DFT results

According to G0W0@HSE06 (with r2SCAN's spin-orbit coupling added), La2Hf2O7 [Cmc21] (start: HSE06) has a lowest direct HSE06+G0W0 bandgap with SOC of 6.69 eV and a difference between the lowest direct and fundamental band gaps (E$_{dir}$ − E$_g$) from G₀W₀ on top of HSE06, including SOC of 0.00 eV.